First-principles data

Crystal, Case, Functional, Remark, E_act vs. separately adsorbed reactants [eV]
step in which adsorbed CH₂CH(CH)O and adsorbed O react to give adsorbed CH₂CH(C)O and adsorbed OH on Rh(211), -, r2SCAN+rVV10//rev-vdW-DF2, the same calculation in rev-vdW-DF2 missed its lab check; the slab's lower magnetic state isn't used, 1.33
reaction Mo(N(CH3)2)2* + H* → Mo(N(CH3)2)* + HN(CH3)2* on Mo(321), -, r2SCAN+rVV10//rev-vdW-DF2, "the same calculation in rev-vdW-DF2 missed its lab check; the saddle is only one stage's, and another may be higher; DFT didn't follow the whole path", 1.75
reaction H2* + F* → HF* + H* on Al-terminated γ-TiAl(110), -, RPBE//rev-vdW-DF2, "only an estimate, as no saddle converged", 1.22
reaction Ru(EtCp)2* + H* → Ru(EtCp)* + EtCpH* on Ru(10-15), EtCpH: 1-ethylcyclopentadiene, optB88-vdW//rev-vdW-DF2, "the same calculation in rev-vdW-DF2 missed its lab check; the saddle is only one stage's, and another may be higher; DFT didn't follow the whole path", 1.05
MoO₂Cl₂(a) + H(a) → MoO₂Cl(a) + HCl(a) on Mo₅Si₃(110) (Si-terminated), -, optB88-vdW//rev-vdW-DF2, the same calculation in rev-vdW-DF2 missed its lab check, 1.54
the reaction hfac* + H2O* → Hhfac* + OH* on Ir(211), "Hhfac: hexafluoroacetylacetone (enol), hfac: hexafluoroacetylacetonate", RPBE//rev-vdW-DF2, -, 0.75
reaction CuI* + H* → Cu* + HI* on Al-terminated θ-CuAl2(001), -, RPBE//rev-vdW-DF2, "a lower path, on which other bonds change too, may exist; only an estimate, as no saddle converged", 1.76
the reaction acac* + NH3* → Hacac* + NH2* on Cu(111), "Hacac: acetylacetone (enol), acac: acetylacetonate", RPBE//rev-vdW-DF2, a lower minimum lies just before the saddle, 0.72
NbCl₅ + SiI₃ → NbCl₄ + SiClI₃ reaction with all species adsorbed on Si-terminated NbSi₂(101̄2), -, RPBE//rev-vdW-DF2, "a lower path, on which other bonds change too, may exist; further bonds break past the saddle", 1.34
elementary step SiCl* + H* → HCl* + Si* on tetragonal WSi₂(112) with Si termination, -, r2SCAN+rVV10//rev-vdW-DF2, the same calculation in rev-vdW-DF2 missed its lab check, 1.88
reaction TiCpCl3* + SiCl3* → TiCpCl2* + SiCl4* on Si-terminated C54-TiSi2(111), -, optB88-vdW//rev-vdW-DF2, the same calculation in rev-vdW-DF2 missed its lab check; DFT didn't follow the whole path; further bonds break past the saddle, 0.59
surface reaction MoBr₄_ads + H_ads → MoBr₃_ads + HBr_ads on Si-terminated tetragonal MoSi₂(112), -, RPBE//rev-vdW-DF2, "only an estimate, as no saddle converged; further bonds break past the saddle", 1.46